First-principles data

| Formula | Symmetry | System | Theory | Remark | Result | observed |
|---|---|---|---|---|---|---|
| cubic WCrO6 | No. 225 | lattice parameters set to WMoO6 values | PBE | - | max. atomic spin moment ms 0.154 μ_B | - |
| rhombohedral Li4MnCo3O8 | No. 166 | - | r2SCAN | doubtful: the average over energy may be far from the value at the Fermi level itself, and can even change the other way | average DOS within approximately ±0.4 eV of the Fermi level 0.318 states/eV per atom; spin polarization near the Fermi level -39.12 % | - |
| TiSnS4 | - | nanosheet, in-plane strain: -1.2%, biaxial | WC | - | average DOS within approximately ±0.2 eV of the Fermi level 0.154 states/eV per atom; energy relative to the unstrained structure 3.595 meV per atom; mean in-plane 2D stress (positive = tensile) -1.098 N/m | - |
| L12 NiAu3 | No. 221 | - | PBEsol | - | longitudinal acoustic velocity (polycrystalline average) 3.591 km/s; isotropic aggregate VS 1.341 km/s; Debye temperature derived from elastic moduli 182.2 K | - |
| cubic Eu3Pd4Ge4 | No. 217 | - | PBE+U | - | lattice parameter a 7.871 Å | - |
| Sc5In2N7 | C2/m | -0.8% biaxial strain in the (010) plane | PBEsol | - | energy relative to the unstrained structure 2.221 meV per atom; mean in-plane normal stress in the tension-positive convention -3.662 GPa | - |
| orthorhombic HfVTi2O8 | No. 35 | +0.5% isotropic strain within the (100) plane | PBEsol | - | max. atomic spin moment ms 0.891 μ_B; energy relative to the unstrained structure 0.643 meV per atom; mean in-plane normal stress in the tension-positive convention 2.624 GPa | - |
| rhombohedral Zr2NSe | No. 166 | - | LDA | - | theoretical band-gap energy 0.00 eV | - |
| rhombohedral Li2BiNbO6 | No. 148 | +1% isotropic strain within the (0001) plane | PW91 | - | effective mass of electrons 0.73 m0 | - |
| paraelectric LiNbO3 | R-3c | - | PBEsol | - | lowest zone-centre optic mode frequency (negative when imaginary) -199.1 cm-1; ⟨ε∞⟩ 6.400; long-wavelength refractive index n∞ averaged over polarisation directions 2.530; birefringence (ne − no) 0.139 | LiNbO3 (R3c): electronic permittivity 4.5 (single crystal, at 1060 nm, square of refractive index at 1.06 um), refractive index 2.29 (at 633 nm, zero field), size of the birefringence 0.09 (single crystal, at 589 nm) |
| CuAu-ordered GaAlN2 | - | - | rSCAN | - | theoretical band-gap energy 3.28 eV | - |
| rhombohedral FeCo3Ni | No. 160 | - | MEAM (force field) | - | cell volume per atom 11.2 A^3/atom | - |